Computed values

At the PBEsol level, spinel cadmium thioaluminate shows a static dielectric constant of 11.1.

At the PBEsol level, La3Pb in #221 (remark: doubtful) shows a mean Fermi velocity of 3.176 10⁵ m/s.